First-principles data

According to EAM (force field), orthorhombic ZrPd$_5$ (No. 65) (remark: without LO-TO splitting) has a highest phonon wavenumber at q = 0 (without LO–TO splitting) of 215 cm^-1.